Calculated properties

crystal	symmetry	case	functional	remark	result
SiHCl3* ⟶ SiCl3* + H* on a 19.1 nm⁻² Ir-precovered, Si-terminated IrSi(011) surface (b < a < c)	-	supercell area of 1.57 nm²	r²SCAN+rVV10//rev-vdW-DF2	the same calculation in rev-vdW-DF2 missed its lab check on clean surfaces' barriers; it binds differently on the clean surface; further bonds break past the saddle	change in transition-state energy from the clean surface, with both energies relative to the gas -0.05 eV
a Mo vacancy near the interface of amorphous SiO2 on monolayer MoS2	-	3.1 Å into the monolayer MoS2 from interface 1, at a site bonded to 6 S	TASK	one site in one model; includes a wider rearrangement of the stack; the carrier is trapped on other atoms nearby; a broken-symmetry spin state; the same calculation in HSE06 missed its lab check	thermodynamic charge transition level ε(0/-1) relative to the valence band maximum of monolayer MoS2 1.10 eV; thermodynamic charge transition level ε(-1/-2) relative to the valence band maximum of monolayer MoS2 1.28 eV
gaseous Cu(vtms)I	-	vtms: vinyltrimethylsilane, SiC5H12	ωB97X-D3(BJ)	-	net dipole moment 6.73 D
P-4m2 InAlP2 with 6.8×10²⁰ Si atoms/cm³ occupying 6.25% of the Al positions	-	ordered alloy phase, periodic dopants in the neutral charge state, undoped r2SCAN lattice vectors, spin-orbit effects omitted	TASK on r²SCAN geometries	not checked against measurements	no. of mobile electrons per dopant atom 1
ordered Hf0.5Zr0.5O2	P21, monoclinic	interstitial Li atom (Li_i), alloy with an ordered atomic arrangement	r²SCAN	-	shortest Li–O bond length, q = 0 1.79 Å
wurtzite AlN	P63mc	Au on Al's site, charge -1, spin 1/2, about C3v symmetry, nucleus: Al with 4 N at 1.89 to 1.91 Å, 4.96 Å from the atom with the most spin	PBEsol on HSE06 geometries	-	²⁷Al quadrupolar coupling constant 1.58 MHz; N↑ − N↓ in the atom's Voronoi cell 0.007 electrons
amorphous In-Ga-Zn oxide (In:Ga:Zn = 2:1:3)	-	O atom (of a hydroxyl; neighbours Zn at 1.97 Å (which has 4 O), Zn at 1.97 Å (4 O), Zn at 2.10 Å (4 O); H at 0.986 Å; 0.99 Å from the defect) at interstitial H (charge +1; as a hydroxyl; nearest metals Zn at 2.4 Å, Zn at 2.5 Å, Zn at 2.6 Å, Ga at 2.9 Å and Zn at 3.2 Å)	LAK with a full core hole on r²SCAN geometries	such values missed their lab check; a learned potential made the glass; includes a lasting rearrangement of the glass	O K-edge NEXAFS onset shift referenced to the same atom without the defect 2.25 eV; shift in the center of gravity of the O K-edge absorption relative to the same atom without the defect 0.80 eV
(2×1)-reconstructed bare diamond(100) surface with unbuckled dimers	-	Si atom (in Cl3Si; bonded to 3 Cl, and to C of the surface) of reacted SiCl4 (split into Cl3Si (on C) and Cl (on C)), areal coverage of 0.99 per square nanometer	HSE06 ΔSCF on r²SCAN+rVV10 geometries	its lab check passed, but had no case like this; other products may be lower	binding energy Eb of the silicon 2p3/2 level with respect to the vacuum level of the surface without adsorbates (calibrated to one measured line) 108.47 eV
zinc-blende Si0.5Ge0.5	-	pair made of an interstitial H atom and an interstitial O atom (H_i–O_i), ordered compound, not a random alloy, M_tot(q = +1) = 0 μB, M_tot(q = 0) = 1 μB, q = +1 in a local, not global, energy minimum	r²SCAN	one charge is never the lowest (negative U); the carrier moves to other atoms on the way, and a lower barrier may exist; one vibration describes it poorly; such barriers missed their lab check, and real ones can be far lower	classical barrier to hole trapping by the defect in charge state 0, from configuration-coordinate curves 0.24 eV
Pt substituted for one N atom 2.4 Å below the N-terminated ε-TaN(10-11) surface	-	-	BEEF-vdW on rescaled rev-vdW-DF2 geometries	the same calculation in rev-vdW-DF2 missed its lab check on pure metals; metastable, as a structure with a displaced host atom lies over 1 eV lower	substitution energy of Pt for N, Pt from solid Pt, N returned to gaseous NH3 minus 3/2 H2 6.31 eV; energy of segregation from the corresponding site 4.8 Å deep to this site (negative if favorable) -0.27 eV
amorphous Zn2SiO4	-	reaction Zn-O + CH3OH → Zn-OCH3 + H-O of one molecule with one Zn-O bond, at one 2.01 Å bond picked as typical, with the attacked Zn bonded to 4 O, and the leaving O to 1 Si and 3 Zn at angles of 95°, 123° and 135° to the bond, at the transition state	r²SCAN+rVV10	a learned potential made the glass; other bonds change too	imaginary-mode wavenumber with the rest of the host held rigid 740 1/cm; distance between the attacked Zn and the leaving O 3.00 Å; interatomic distance from the attacked Zn center to the O of the reacting molecule 1.93 Å; d(O_molecule–H_transferred) 1.25 Å; distance d(O–H) between the leaving and transferred atoms 1.21 Å
bare Cu(100)	-	O atom (bonded to 4 Cu of the surface) of reacted N2O (split into N2 (on Cu) and O (on Cu)), coverage 0.99 per nm²	RPBE ΔSCF on r²SCAN+rVV10 geometries	not checked against measurements; other products may be lower	O 1s binding energy shift relative to O bonded to N in gas-phase N2O (work function of the adsorbate-free surface added) -7.90 eV
layered hexagonal AlN co-doped with 8.33 cat% Mg and 8.33 cat% Hf, held flat	-	on a wurtzite-phase (0001) template at +1% epitaxial strain, single quasirandom Al40Mg4Hf4N48 supercell	r²SCAN+rVV10	-	ECN(N) 3.7; average first-shell bond length of N 1.880 Å
MgAl2O4 spinel	Fd-3m	W on Al's site	r²SCAN with HSE06 band edges	spin-orbit coupling matters here, and is left out; less sure for a partly filled d or f shell; an unsure finite-size correction; the host's gap may be too narrow	triple donor level (3+/2+) above Ev 1.96 eV; triple donor level (3+/2+) below Ec 5.23 eV
cubic ZnS (F-43m) with Cl on 3.12% of the S sites (8.0×10²⁰ cm⁻³)	-	periodic array of neutral dopants, at the undoped r2SCAN lattice, no spin-orbit coupling	TASK on r²SCAN geometries	the same calculation in HSE06 missed its lab check	calculated bandgap shift of the undoped host with the same number of added electrons and a uniform compensating background -0.052 eV
reconstructed alpha-cristobalite SiO2(101) slab with NH2, 1.2 HCl per nm² adsorbed	-	1.63 nm² supercell	r²SCAN+rVV10	the surface is metastable, as it has a lower form	pre-modification mean Bader charge of surface N that becomes bonded to 2 added H -1.60 e; mean net atomic charge (Bader) after modification, surface N with 2 added H neighbors -1.13 e